1. orthorhombic HfWTi2O8 (space group Imm2), -1.6% uniaxial strain along [010]: PBEsol (remark: doubtful: the average over energy may be far from the value at the Fermi level itself, and can even change the other way) electronic DOS in a window of about ±0.4 eV centered on the Fermi energy 0.472 states/eV per atom, spin polarisation near the Fermi level 30.32 %
2. ZrWN (space group P3m1): PBE orientationally averaged ρλ figure of merit 13.53 10⁻¹⁶ Ω m², basal-plane resistivity scaling figure of merit (ρ_0λ) 13.94 10⁻¹⁶ Ω m², ρ_0λ along c 12.78 10⁻¹⁶ Ω m², ν (Hill average) 0.283, polycrystalline longitudinal elastic wave velocity v_l 5.838 km/s, v_t (polycrystal) 3.209 km/s